DFT results

r2SCAN+rVV10 predicts that Hg2AgCsSi2Te6 in No. 2 has a density ρ of 5.72 g/cm³, an energy above the convex hull of competing phases of 17 meV atom⁻¹ and a cohesive energy E_c of 2.82 eV atom⁻¹. r2SCAN+U gives V4Ta4CrSr7O24 in No. 1 a density ρ of 6.65 g/cm³.